Crystal & Case & Theory & Remark & Areal Bader charge density of the bottom Ru [e/nm²] & net Bader charge per unit area of the TiN [e/nm²] & Areal Bader charge density of the top Ru [e/nm²] \\
\hline
the hcp Ru(0001) / 7 atomic planes of Ti-terminated rock-salt TiN(111) / hcp Ru(0001) junction & listed from the bottom up, matched at 9:7:9 surface cells, strained by up to 1.6%, each crystal's close-packed rows turned from the last one's by 19° then 19° & DFT (r2SCAN) & an idealized interface & -7.1 & 14.3 & -7.1 \\